Simulation summary

Mg-Hf-Au compound Mg3HfAu4 in #123, Mg-site Li (site 1 of 2), 1 in 12
functional: r²SCAN+rVV10
density of electronic states g(E) within roughly 0.4 eV on either side of the Fermi level: 0.435 states/eV per atom

strontium lanthanum phosphide (SrLa2P) in #160, (11-20) facet, 6.1 Å film
functional: r2SCAN
density of electronic states g(E) within roughly 0.2 eV on either side of the Fermi level: 1.332 states/eV per atom

barium rhenium fluoride (BaReF6) in #166, (11-20) facet, 11.2 Å film
functional: r2SCAN
electron affinity χ: 3.79 eV

Ag2HgSiSe3Te in #8, Se-site S (site 2 of 2), 1 in 12
functional: optPBE-vdW
remark: doubtful: it includes the strain energy of another functional's geometry
substitutional energy: -0.33 eV

hafnium iron silicide (Hf4FeSi) in #124, (110) facet, 9.0 Å film
functional: LDA
density of electronic states g(E) within roughly 0.2 eV on either side of the Fermi level: 0.985 states/eV per atom

ZrTe2 in P63mc, Sb substituting for Te (site 2 of 2), 1 in 16
functional: LDA
remark: doubtful: it includes the strain energy of another functional's geometry
substitutional energy: 1.17 eV

TaV3B4 in Cm
functional: PBEsol
density of electronic states g(E) within roughly 0.4 eV on either side of the Fermi level: 0.318 states/eV per atom
energy of mixing ΔE_mix (reference states: TaB and VB, both in space group Cmcm): 39.85 meV atom⁻¹

silver arsenate in #218, Ag-site Hg, 8.33% Hg
functional: rev-vdW-DF2
density of electronic states g(E) within roughly 0.4 eV on either side of the Fermi level: 0.069 states/eV per atom